Calculated properties

monoclinic NbAlO4, substitutional silicon on the aluminum site (Si_Al) by r2SCAN with HSE06 band edges (remark: further charges may be stable) -> unpaired electron number in the q = +1 state 0.00, unpaired electron number in the q = 0 state 1
CaBi6V4O20 in P-1, F on O's site, site 2i at 0.25 0.19 0.76, in the growth that favours it most by r2SCAN with HSE06 band edges -> formation energy E_f of the defect with charge +1 for a Fermi level at the top of the valence band -1.77 eV, formation energy E_f of the defect with charge 0 for a Fermi level at the top of the valence band 1.14 eV
NiAgSbS3 in P212121, nickel antisite on the antimony site (Ni_Sb) by HSE06 -> (-/0) CTL above the VBM 0.81 eV, (-/0) CTL below the CBM 0.92 eV
PtMgSr3O6 in R-3c, vacancy on the platinum sublattice (V_Pt) by HSE06 -> (2-/0) CTL above the VBM 1.23 eV, (2-/0) CTL below the CBM 3.26 eV, (4-/2-) CTL above the VBM 1.65 eV, (4-/2-) CTL below the CBM 2.84 eV
CuP15 in P-1, (1-10) surface, top layer P, then P, P, 2 P, P and P by r2SCAN+rVV10 -> E_surf 0.20 J/m²
NpS2I2 in C2/m by r2SCAN+rVV10 -> ionisation energy I of the free-standing layer 6.26 eV, monolayer electron affinity χ 5.27 eV, monolayer thickness between outermost atomic centers 4.06 Å, centre-to-centre layer separation in the crystal 6.99 Å, shortest interatomic distance between layers 4.00 Å
AgC6F5 in Cmcm, (310) surface, top layer F (out of C2F2), then F (out of C2F2), C, CF (out of C2F), F, C (out of C2F), F, C2F (out of C2F2), C, 2 Ag, C, C2F (out of C2F2) and C, from the bulk band edges by HSE06 -> ionization energy 7.17 eV
InCu2SeS2 in Cc, (001) surface, top layer 2 S, then Se by r2SCAN -> WF 6.22 eV
HfI4 in C2/c, substitutional holmium on the hafnium site (Ho_Hf), Δμ at the growth limit of lowest defect ΔHf by r2SCAN+rVV10 with HSE06 band edges (remark: further charges may be stable) -> formation energy E_f of the defect with charge +1 for a Fermi level at the top of the valence band 1.88 eV, formation energy E_f of the defect with charge 0 for a Fermi level at the top of the valence band 1.56 eV, formation energy E_f of the defect with charge -1 for a Fermi level at the top of the valence band 2.69 eV
WMo in Fd-3m, dilute Hf solute by r2SCAN (remark: it replaces Mo; with a chemical potential of 0.0 eV for the replaced atom) -> dissolution energy from the elemental solute -0.38 eV
PdCoTe4 in C2/m by r2SCAN+rVV10 -> monolayer thickness between outermost atomic centers 2.99 Å, centre-to-centre layer separation in the crystal 5.31 Å, shortest interatomic distance between layers 3.39 Å
La2AuP2O in C2/m, (010) surface, ending in La2AuP2O over La2AuP2O by r2SCAN -> outward relaxation of surface Au atoms relative to the slab center -0.31 Å, outward relaxation of surface P atoms relative to the slab center 0.17 Å, outward relaxation of surface O atoms relative to the slab center -0.10 Å
Ba0.257Ca0.743F2 in Fm-3m, random alloy by HSE06 -> calculated energy band gap 8.85 eV
GaRhCoMn in F-43m, (111) surface, top layer half a plane of Co, then Mn by r2SCAN -> WF 4.01 eV
TaLi3O4 in Pmn21, (110) surface, top layer Li, then O and Li, from the bulk band edges by r2SCAN -> ionization energy 6.77 eV
Li4GeO4 in Cmcm, substitutional nitrogen on the oxygen site (N_O), 8f (0, 0.2, 0.51), growth conditions giving the lowest defect formation energy by r2SCAN with HSE06 band edges -> formation energy ΔEf with the Fermi level at the center of the bandgap 2.60 eV
AlZnSrBa in R3m by r2SCAN+rVV10 -> μ0M 0.063 T, spin polarisation at the Fermi level -29 %
Mo4Na3K5O16 in P1, vacancy on the oxygen sublattice (V_O), 1a (0.76, 0.05, 0.67) by r2SCAN with HSE06 band edges (remark: further charges may be stable) -> (0/2+) CTL above the VBM 3.78 eV, (0/2+) CTL below the CBM 2.10 eV, (-/0) CTL above the VBM 5.55 eV, (-/0) CTL below the CBM 0.33 eV
YGaS3 in Ama2, Ni on Ga's site, in the growth that favours it most by r2SCAN+rVV10 with HSE06 band edges -> formation energy E_f of the defect with charge +1 for a Fermi level at the top of the valence band 1.18 eV, formation energy E_f of the defect with charge 0 for a Fermi level at the top of the valence band 1.54 eV, formation energy E_f of the defect with charge -1 for a Fermi level at the top of the valence band 2.68 eV, formation energy E_f of the defect with charge -2 for a Fermi level at the top of the valence band 5.28 eV, formation energy E_f of the defect with charge -3 for a Fermi level at the top of the valence band 8.82 eV
CdZn4Te4S in Imm2, Zn vacancy, site 4d at 0 0.2 0.05 by r2SCAN+rVV10 with HSE06 band edges (remark: further charges may be stable) -> unpaired electron number in the q = +2 state 0.00, unpaired electron number in the q = 0 state 0.00, unpaired electron number in the q = -1 state 1, unpaired electron number in the q = -2 state 0.00
Cu2Al2SeS3 in C2, (110) surface, ending in Cu over S and Cu, from the bulk band edges by r2SCAN -> CBM depth below vacuum 3.32 eV
zincblende ZnO, substitutional magnesium on the zinc site (Mg_Zn), Δμ at the growth limit of lowest defect ΔHf by r2SCAN with HSE06 band edges -> formation energy ΔEf with the Fermi level at the center of the bandgap 0.14 eV
Zn8Ca3 in Immm, (010) surface, top layer Zn8Ca3, then Zn8Ca3 by r2SCAN -> outward relaxation of surface Ca atoms relative to the slab center -0.09 Å
cubic BaF2 in Fm-3m, substitutional potassium on the barium site (K_Ba), Δμ at the growth limit of lowest defect ΔHf by r2SCAN with HSE06 band edges (remark: further charges may be stable) -> formation energy ΔEf with the Fermi level at the center of the bandgap -1.44 eV